Simulation summary

r2SCAN gives orthorhombic Cu₂ZnSiS₄ (at 5 GPa) a maximum first-shell Cu–neighbour separation r_max of 2.260 Å and a volume change of -4.979 %.